PBE+D4 predicts that cubic double perovskite Sr2AlSbO6 (at 20 GPa) has a V/N of 10.8 Å³/atom.